At the MACE-MPA-0 (machine-learned potential) level, CoCu₃Al₃ (space group Imm2, no. 44) shows a lowest optical phonon at the zone centre (negative if imaginary) of 87.14 cm⁻¹. At the PBEsol level, ordered HgS₀.₅Te₀.₅ (space group P3m1, no. 156) (+1% biaxial strain in the (0001) plane) shows a lowest optical phonon at the zone centre (negative if imaginary) of 17.42 cm⁻¹. According to Tersoff (force field), GeSi2 (space group P-3m1) (-1% biaxial strain in the (0001) plane) has a lowest optical phonon at the zone centre (negative if imaginary) of 114.9 cm⁻¹. At the PBEsol level, GeSiO4 (space group Cmmm) (+0.8% biaxial strain in the (001) plane) shows a lowest optical phonon at the zone centre (negative if imaginary) of 184.2 cm⁻¹ and a mean electronic relative permittivity of 3.905. According to PBEsol, matlockite-type BaFI (space group P4/nmm, no. 129) has a lowest optical phonon at the zone centre (negative if imaginary) of 65.99 cm⁻¹, a mean electronic relative permittivity of 3.904, a long-wavelength refractive index (mean over directions) of 1.976 and a birefringence (extraordinary less ordinary index) of -0.048. At the PBEsol level, macedonite (lead titanate) shows a lowest optical phonon at the zone centre (negative if imaginary) of 89.29 cm⁻¹. At the PET-MAD-S 1.6 (machine-learned potential) level, Zn₆STe₅ (space group P4̄m2, no. 115) shows a lowest optical phonon at the zone centre (negative if imaginary) of 39.61 cm⁻¹. At the PBEsol level, ReO3-type tungsten trioxide (+1.6% uniaxial strain along [001]) shows a lowest optical phonon at the zone centre (negative if imaginary) of -347.5 cm⁻¹. At the PET-OMat-S (machine-learned potential) level, ordered Cd₀.₅Zn₀.₅Te (space group P3m1, no. 156) (-2.4% biaxial strain in the (0001) plane, other dimensions held) shows a lowest optical phonon at the zone centre (negative if imaginary) of 32.25 cm⁻¹. At the PBE+D3(BJ) level, antimony telluride (space group R3̄m, no. 166) shows a lowest optical phonon at the zone centre (negative if imaginary) of 52.02 cm⁻¹. According to rigid-ion Morse (force field), Ba₃Ti₂SnO₉ (space group P4/mmm, no. 123) has a lowest optical phonon at the zone centre (negative if imaginary) of 95.93 cm⁻¹. According to LDA, cubic scandium nitride (+3% biaxial strain in the (001) plane) has a lowest optical phonon at the zone centre (negative if imaginary) of 210.5 cm⁻¹.